{"compound": "δ-TaON", "method": "r2SCAN meta-GGA", "remark": "signs depend on the cell's orientation", "r13 (electronic contribution) [pm/V]": -2.41, "r51 (electronic contribution) [pm/V]": -2.52, "r33 (electronic contribution) [pm/V]": 1.30}
{"compound": "Zn3Al2Te6", "space_group": "R3", "method": "r2SCAN and r2SCAN+rVV10", "remark": "signs depend on the cell's orientation", "r33 (electronic contribution) [pm/V]": -3.49, "r51 (electronic contribution) [pm/V]": 1.22, "r13 (electronic contribution) [pm/V]": 1.26, "r11 (electronic contribution) [pm/V]": 0.30, "r41 (electronic contribution) [pm/V]": 0.00, "r22 (electronic contribution) [pm/V]": 0.01}
{"compound": "Mg3ZnO4", "space_group": "Cm", "method": "r2SCAN meta-GGA", "remark": "signs depend on the cell's orientation", "r51 (electronic contribution) [pm/V]": -0.78, "r13 (electronic contribution) [pm/V]": -0.77, "r11 (electronic contribution) [pm/V]": -0.62, "r33 (electronic contribution) [pm/V]": 0.57, "r62 (electronic contribution) [pm/V]": 0.51, "r21 (electronic contribution) [pm/V]": 0.51}
{"compound": "beta-Cu2HgI4", "method": "r2SCAN and r2SCAN+rVV10", "remark": "signs depend on the cell's orientation", "r41 (electronic contribution) [pm/V]": 7.49, "r63 (electronic contribution) [pm/V]": 7.71}
{"compound": "MgHgSe2", "space_group": "Cm", "method": "r2SCAN and r2SCAN+rVV10", "remark": "signs depend on the cell's orientation", "r11 (electronic contribution) [pm/V]": 4.31, "r42 (electronic contribution) [pm/V]": -3.15, "r23 (electronic contribution) [pm/V]": -2.90, "r31 (electronic contribution) [pm/V]": -2.33, "r62 (electronic contribution) [pm/V]": -2.40, "r21 (electronic contribution) [pm/V]": -2.22}
{"compound": "alpha-quartz SiO2", "space_group": "P3221", "method": "r2SCAN meta-GGA", "remark": "signs depend on the cell's orientation", "r11 (electronic contribution) [pm/V]": -0.24, "r41 (electronic contribution) [pm/V]": 0.00}
{"compound": "Ba3Sc2Ge4O14", "space_group": "C2", "method": "r2SCAN meta-GGA", "remark": "signs depend on the cell's orientation", "r63 (electronic contribution) [pm/V]": -0.42, "r52 (electronic contribution) [pm/V]": -0.40, "r22 (electronic contribution) [pm/V]": -0.57, "r12 (electronic contribution) [pm/V]": 0.27, "r43 (electronic contribution) [pm/V]": 0.11, "r32 (electronic contribution) [pm/V]": 0.10}
{"compound": "GaAlTeO6", "space_group": "P4_2nm", "method": "r2SCAN meta-GGA", "remark": "signs depend on the cell's orientation", "r33 (electronic contribution) [pm/V]": 0.15, "r13 (electronic contribution) [pm/V]": -0.10, "r51 (electronic contribution) [pm/V]": -0.09}
{"compound": "ScAlN2", "space_group": "Pmc2_1", "method": "r2SCAN meta-GGA", "remark": "signs depend on the cell's orientation", "r23 (electronic contribution) [pm/V]": -0.78, "r13 (electronic contribution) [pm/V]": -0.91, "r51 (electronic contribution) [pm/V]": -0.88, "r42 (electronic contribution) [pm/V]": -0.73, "r33 (electronic contribution) [pm/V]": 0.53}
{"compound": "Al2BiAs", "space_group": "I-42d", "method": "r2SCAN and r2SCAN+rVV10", "remark": "signs depend on the cell's orientation", "r41 (electronic contribution) [pm/V]": 1.97, "r63 (electronic contribution) [pm/V]": 1.99}
{"compound": "ZnIn2GeN4", "space_group": "I-42m", "method": "r2SCAN meta-GGA", "remark": "signs depend on the cell's orientation", "r63 (electronic contribution) [pm/V]": -0.48, "r41 (electronic contribution) [pm/V]": -0.49}
{"compound": "SrSbAsO6", "space_group": "P312", "method": "r2SCAN meta-GGA", "remark": "signs depend on the cell's orientation", "r22 (electronic contribution) [pm/V]": -0.43, "r41 (electronic contribution) [pm/V]": 0.00}